compound; space group; system; experimental value; method; remark; result
Ba3Ir4Ge16; Fmmm; Y substituting for Ba (18-fold site), 1 in 6; -; HSE; -; substitution energy 0.46 eV
YNiAs; Cmcm; -; -; r²SCAN; -; volume 18.1 Å³/atom
PdAg8; I4/mmm; (100) surface, 8.6 Å film; -; r2SCAN+SOC; -; density of states within about 0.2 eV of the Fermi level 0.317 states/eV per atom
MnNiCu₂ intermetallic; I4̄m2; neutral nickel-on-manganese antisite defect, 32 atoms/cell; -; r²SCAN; -; "density of states within about 0.4 eV of the Fermi level 0.418 states/eV per atom; spin polarisation near the Fermi level -17.61 %; net spin moment of the cell 31.47 μB; largest spin moment on one atom 3.845 μB"
Nb₃C₂ (niobium carbide); R3̄c; (0001) face, t_film = 15.0 Å; -; DFT-LDA; doubtful: it includes the strain energy of another functional's geometry; surface energy 3.55 J/m2
IrAg₂Zn₅ intermetallic; C2/m; platinum replacing iridium, 1-in-4 replacement; -; GGA-PBEsol; -; density of states within about 0.4 eV of the Fermi level 0.287 states/eV per atom
LaYSi₂ (lanthanum yttrium silicide); Amm2; -; -; HISS+SOC; -; volume 23.7 Å³/atom
Pb₃CdSeTe₃; Cm; -; -; SevenNet-l3i5 (machine-learned potential); -; bulk modulus 39 GPa
Zr₂Al₂Si₂C₅; R3̄m; -; -; PET-OMat-S (machine-learned potential); -; "elastic constant C44 142.6 GPa; Poisson's ratio (Hill average) 0.227"
Sc₂CuGa₂ intermetallic; P4/mbm; (100) face, t_film = 12.9 Å; -; GGA-PBEsol; -; work function 3.41 eV
Ba₂AgZn₇ intermetallic; P4̄m2; aluminum replacing zinc (site 3 of 5), 1-in-28 replacement; -; r²SCAN; -; "lattice constant a 4.539 Å; lattice constant c 10.81 Å; mean distance from the doped site to its 4 nearest neighbours 2.629 Å; change in volume per atom 0.138 %"
ilmenite-type zinc metatitanate; -; rhenium replacing zinc, 1-in-8 replacement; undoped ZnTiO3 (R-3): band gap 3.1 eV; LC-ωPBE; doubtful; calculated widest gap near the Fermi level 2.591 eV